hybrid DFT (HSE06) gives orthorhombic Pt₂CuGa in Pmmm a bulk modulus of 204 GPa.